DFT results

At the PBE0-D3(BJ)//ωB97X-D3(BJ) level, the gas-phase dissociative ionization e⁻ + Mo(NtBu)2(NMe2) → Mo(NtBu)2⁺ + NMe2 + 2 e⁻ (remark: not checked against measurements) shows a thermochemical threshold energy at 0 K of 9.69 eV.

According to rev-vdW-DF2, NH3 on Cp-precovered Rh(111) (1.9 Cp/nm²) (1.57 nm² of surface per periodic cell) has a shortest bond from adsorbate N to surface Rh of 2.14 Å and a N-H bond length within the adsorbate of 1.02 Å.

At the HSE06 level, Ca on C's site in C [Fd-3m] shows a distance from the Ca atom to its nearest neighbour, C (charge -1) of 1.88 Å, a displacement of the Ca atom from the lattice site (charge -1) of 0.36 Å, a distance from the Ca atom to its nearest neighbour, C (charge -2) of 1.93 Å and a displacement of the Ca atom from the lattice site (charge -2) of 0.14 Å.

According to r²SCAN, a Ga atom (bonded to 4 O; 3.82 Å from the defect) at interstitial H (charge +1; as a hydroxyl; nearest metals Ga at 2.4 Å, Zn at 2.5 Å, In at 2.5 Å, Zn at 2.7 Å and In at 2.7 Å) in a-InGaZnO (In:Ga:Zn = 4:2:3) (remark: such values missed their lab check; a learned potential made the glass) has a quadrupole coupling C_Q of ⁷¹Ga of 17.4 MHz and a field-gradient asymmetry η of 0.32.

According to LAK on r2SCAN geometries, an In atom (neighbours O at 2.06, 2.13, 2.16, 2.32 and 2.34 Å; nearest metal Zn at 2.98 Å; 2.13 Å from the defect) at an O vacancy (charge +1; the missing O was bonded to 2 In, 1 Ga and 1 Zn; nearest metals Ga at 1.9 Å, In at 2.1 Å, Zn at 2.5 Å, In at 2.7 Å and Ga at 3.0 Å) in amorphous In-Ga-Zn oxide (In:Ga:Zn = 1:1:2) (remark: not checked against measurements; a learned potential made the glass; the isotropic part lacks core polarization; this form is never the stable one in HSE06) has an isotropic ¹¹⁵In hyperfine coupling of 694 MHz, a principal ¹¹⁵In hyperfine value (smallest in size) of 662 MHz, a principal ¹¹⁵In hyperfine value (middle in size) of 665 MHz and a principal ¹¹⁵In hyperfine value (largest in size) of 754 MHz.

At the r2SCAN+rVV10 level, interstitial B in α-GeTe [R3m] (remark: the spin is unsure; a lower state may be missing) shows a unpaired electrons (charge +3) of 0.0, a unpaired electrons (charge +1) of 0.0, a unpaired electrons (charge 0) of 1, a unpaired electrons (charge -2) of 1 and a unpaired electrons (charge -3) of 0.0.

At the optB88-vdW//rev-vdW-DF2 level, the decomposition of surface-bound Al(CH3CH(CH2)CH3)(Me-amd) to adsorbed Al(CH3CH(CH2)CH3) and adsorbed N,N'-dimethylacetamidinate on the Al/Rh-terminated (110) face of RhAl (Me-amd: N,N'-dimethylacetamidinate) (remark: the same calculation in rev-vdW-DF2 missed its lab check; DFT didn't follow the whole path) shows an activation barrier from the adsorbed reactant of 0.55 eV.

According to CCSD(T)//PBE0-D3(BJ), the gas-phase reaction TiCl3(NHiPr) → TiHCl3 + HN=CMe2 (remark: not checked against measurements; the saddle lies below the separated products) has an activation enthalpy at 298 K (one step) of 176.1 kJ/mol.

At the rev-vdW-DF2 level, the step with initial state cyclo[C(C(C)(CH2))CHCHC(CH2)CHCH]* and final state cyclo[C(C(C)(CH))CHCHC(CH2)CHCH]* + H* on Ru (0001) (remark: this method missed its lab check) shows an activation barrier from the adsorbed reactant of 0.72 eV.

At the TASK level, missing O atom with H added, near the boundary of amorphous HfO2 on amorphous InGaZnO4 (1.0 Å into the a-InGaZnO4 from interface 1) (remark: one site in one model; one charge is only metastable; the passivant doesn't stay bonded at the defect; includes a wider rearrangement of the stack; its depth differs with its charge; the same calculation in HSE06 missed its lab check) shows a transition level above valence band of amorphous InGaZnO4 (+1/0) of 3.62 eV.

According to HSE06 ΔSCF on r2SCAN+rVV10 geometries, a Cl atom (bonded to Si, and to Hf of the surface) of intact adsorbed SiMe3Cl on fluorinated monoclinic HfO2(-111), with 18.3 F per nm² (coverage 0.76 per nm²) (remark: not checked against measurements; the surface is metastable, as it has a lower form; a bond of the surface opens) has a core-level Cl 2p3/2 binding-energy shift (relative to Cl bonded to Si in gaseous SiMe3Cl) of 1.56 eV.

At the transition-state theory on rev-vdW-DF2//r2SCAN+rVV10 level, the reaction [C5H4N]* + Hf(MeCp)2Me(OMe) → Me* + [C5H4N]Hf(MeCp)2(OMe)* (Hf(MeCp)2Me(OMe) = methoxo(methyl)bis(methylcyclopentadienyl)hafnium) at a full inhibitor layer of pyridine (bound by pyridine → C5H4N* + ½ H2; 4.7 per nm²), less one molecule per cell, on clean copper (111) surface (at a gas pressure of 10 Pa, in a 1.48 nm² simulation cell) (remark: not checked against measurements; from a constrained structure, not a true saddle; with estimated vibrations) shows a Arrhenius activation energy of the reaction from the adsorbed state (250 °C) of 2.65 eV, a log10 of the rate constant of the reaction from the adsorbed state in s⁻¹ (250 °C) of -12.8 and a log10 of the reaction probability per collision (250 °C) of -24.6.

At the HSE06 ΔSCF on r2SCAN+rVV10 geometries level, a C atom (bonded to H, N and C; one of 2 alike) of intact adsorbed pyridine on bare Si0.5Ge0.5(100), with buckled dimers (p(2×2)) (coverage 0.82 per nm²) (remark: one random arrangement of the alloy; less sure, as electrons probably drifted into a level that the hole pulls down) shows a core-level C 1s binding energy (from the vacuum level of the adsorbate-free surface, calibrated to one measured line) of 291.04 eV.

According to optB88-vdW//rev-vdW-DF2, the dissociation of adsorbed CH3CH2OH into adsorbed CH3CH2O and H on Ni(111) (remark: not checked against measurements) has a reaction energy (each species adsorbed separately) of -0.61 eV.

According to r²SCAN, an O atom (bonded to 4 In; 3.09 Å from the defect) at interstitial H (charge +1; as a hydroxyl; nearest metals In at 2.6 Å, In at 2.7 Å, In at 2.8 Å, Ga at 3.0 Å and In at 3.2 Å) in amorphous In-Ga-Zn oxide (In:Ga:Zn = 10:1:1) (remark: not checked against measurements; a learned potential made the glass; without the cell's charged background, about 0.2 eV higher per unit of positive charge; with the core hole its sign may differ) has an initial-state O 1s binding-energy shift (relative to its element's mean in the defect-free film) of -0.14 eV and an initial-state O 1s binding-energy shift (relative to the same atom without the defect) of 0.15 eV.

According to ωB97M-V//ωB97X-D3(BJ), the gas-phase dissociative ionization e⁻ + Hacnac → CH3NHC(CH2)CHC(O)CH3 + H⁺ + 2 e⁻ (parent molecule: 4-methylamino-3-penten-2-one) has a thermochemical threshold energy at 0 K of 17.33 eV.

According to r²SCAN, Li migration by the vacancy mechanism in MoSi2 [I4/mmm] (on Si's site, paired with a vacancy of Si) (remark: this method missed its lab check; may not be converged with the cell's size) has an activation energy of diffusion at a fixed vacancy concentration of 1.11 eV.

At the transition-state theory on HSE06-D3(BJ)//r2SCAN+rVV10 level, the reaction O-H* + Hf(NO3)4 → O-Hf(NO3)3* + HNO3 at a full inhibitor layer of acetic acid (bound by AcOH + OH* → C2H3O2* + H2O; 3.4 per nm²), less one molecule per cell, on a-SiO2 slab with 4.1 surface OH per nm² (at a gas pressure of 10 Pa, in a 1.45 nm² simulation cell) (remark: not checked against measurements; one patch of a glass that a learned potential made; the slab has a lower form; with estimated vibrations) shows a log10 of the net rate per site in s⁻¹, ignoring competing reactions (150 °C) of 2.8, a log10 of the net rate per site in s⁻¹, ignoring competing reactions (250 °C) of 1.8 and a log10 of the net rate per site in s⁻¹, ignoring competing reactions (350 °C) of 1.0.

At the B2GP-PLYP-D3(BJ)//ωB97X-D3(BJ) level, gaseous ReMe4 (name: tetramethylrhenium) (remark: not checked against measurements) shows an adiabatic ionization energy of 6.12 eV, a vertical electron affinity of 0.45 eV, an adiabatic electron affinity of 0.71 eV and an anion vertical detachment energy of 0.88 eV.

At the RPBE//rev-vdW-DF2 level, the reaction CHC* → CH* + C* on Al/Sc-terminated Al3Sc(111) precovered with 13.8 N per nm² (1.16 nm² cell) (remark: the layer has a lower arrangement that the search missed; the barrier may be too high, as the path starts above the reactants' lowest state; the surface itself rearranges; counts from the reactant's rearranged layer; the top may be too high, as its layer is in a higher form than the reactant's; the layer is metastable) shows an energy of the transition state less that on the clean surface, both relative to the gas of 1.93 eV.

According to ωB97M-V//ωB97X-D3(BJ), gaseous SrF2 (name: strontium difluoride) (remark: not checked against measurements) has a vertical ionization energy of 11.42 eV, an adiabatic ionization energy of 10.38 eV, a vertical electron affinity of 0.54 eV, an adiabatic electron affinity of 0.61 eV and an anion vertical detachment energy of 0.74 eV.

According to LDA, polar o-phase (Pca21) HfO2 containing uncompensated O vacancies at a site concentration of 1.56% ((111) film, biaxial misfit strain -2%, Hf32O63 computational cell) (remark: not checked against measurements) has a mean static permittivity (at fixed strain) of 20.3, a static permittivity normal to the film (at fixed strain) of 21.6, a mean optical permittivity of 5.37, a static permittivity along the long axis a (at fixed strain) of 18.2, a static permittivity along b (at fixed strain) of 22.1 and a static permittivity along the polar axis c (at fixed strain) of 20.4.

According to PBE0-D3(BJ)/SMD//B3LYP-D4 with no outer waters and a literature proton hydration energy, the reaction [Pd(C2H3N3)(H2O)3]²⁺ ⇌ [Pd(C2H3N3)(OH)(H2O)2]⁺ + H⁺ in aqueous solution (ligand, in any protonation state: 1,2,4-triazole) (remark: the same calculation in ωB97M-V/SMD missed its lab check; the method's mean absolute error on like measurements is 4.1 log units) has a pKa at 25 °C of 1.6.

At the HSE06 on r2SCAN geometries level, an In atom (bonded to 6 O at 2.02 to 2.36 Å) in amorphous oxide of In and Ga in the atomic ratio 1:2 (quenched structure 1, no defects) (remark: such values missed their lab check, which had only other elements; a learned potential made the glass) shows a quadrupole coupling C_Q of ¹¹⁵In of -344 MHz.

At the B2GP-PLYP-D3(BJ)//ωB97X-D3(BJ) level, gas-phase ZrH3Cl fragmenting into ZrH2Cl and atomic hydrogen (remark: not checked against measurements; a structure keeps a stray imaginary mode) shows a bond dissociation energy at 0 K of 2.97 eV.

At the harmonic transition-state theory on r2SCAN+rVV10//rev-vdW-DF2 level, Al(CH3)3(a) + MoO2Cl2(a) → Al(CH3)3Cl(a) + MoO2Cl(a) on a Mo(110) surface (remark: the same calculation in rev-vdW-DF2 missed its lab check on barriers; a pose with a barely broken bond is lower; only an estimate, as no saddle converged) shows a log10 of the backward rate constant in s⁻¹ (300 °C, per site at unit coverages) of 10.8.

According to scalar-relativistic r2SCAN, an isolated pair of neutral Si and Os atoms (lowest electronic state found) has an energy of the next electron configuration found above the lowest (0.3 Å apart) of 0.47 eV, an energy of the next electron configuration found above the lowest (0.35 Å apart) of 0.53 eV, an energy of the next electron configuration found above the lowest (0.4 Å apart) of 0.31 eV, an energy of the next electron configuration found above the lowest (0.6 Å apart) of 0.07 eV, an energy of the next electron configuration found above the lowest (0.7 Å apart) of 0.49 eV and an energy of the next electron configuration found above the lowest (0.8 Å apart) of 0.47 eV.

According to rev-vdW-DF2, SiHBr3 adsorbate on NbSi2(10-12), Si-terminated (remark: this method missed its lab check on binding energies; some starts fell apart, so it may be short-lived) has a harmonic free energy of adsorption at 10 Pa (200 °C) of 0.79 eV, a harmonic free energy of adsorption at 10 Pa (300 °C) of 1.05 eV and a harmonic free energy of adsorption at 10 Pa (400 °C) of 1.29 eV.

At the ωB97M-V/C-PCM//B3LYP-D4 level, the aqueous reaction H2O2 + GeH(GeH3)2(SiH3) → H2O + Ge(OH)(GeH3)2(SiH3) (undissociated molecules at 1 mol/L in pure water, no explicit solvent) (remark: checked against only a few measurements) shows a Gibbs energy of reaction at 25 °C of -338.1 kJ/mol.

According to RPBE//rev-vdW-DF2, the reaction 5/2 TiAl(s) + AlI3(g) → 7/4 TiAl2(s) + 3/4 TiI4(g) (remark: this method missed its lab check, putting depositions too far uphill) has an electronic reaction energy of -0.82 eV, a reaction free energy with each gas at 1 bar (200 °C) of -0.54 eV, a reaction free energy with each gas at 1 bar (300 °C) of -0.49 eV and a reaction free energy with each gas at 1 bar (400 °C) of -0.44 eV.

According to r2SCAN + Boltzmann transport with a constant mean free path, L12 Al3Zr [Pm-3m] (r2SCAN structure) (remark: this method missed its lab check) has an apparent carrier density from the size of the mean Hall coefficient at 295 K of 2.58 ×10²² cm⁻³ and a Hall mobility at 295 K per nm of mean free path of 2.49 cm²/(V s).

According to r2SCAN on r2SCAN+rVV10 geometries, the reaction Si-F + H2 → Si-H + HF of one molecule with one Si-F bond in amorphous fluorinated silicon oxide (SiOF) with 7 at.% fluorine (simulation cell Si36F8O68) (one bond (r = 1.59 Å) selected for low ETS, attacked Si with r(Si–F) = 1.59 Å and r(Si–O) = 1.60/1.60/1.62 Å, leaving F CN = 1 (Si)) (remark: the same calculation in r2SCAN+rVV10 missed its lab check on reaction energies; the glass is a bond-switching model) has a reaction energy (from the free gas and the empty glass, with the by-product removed to the gas, negative if favourable) of 1.45 eV.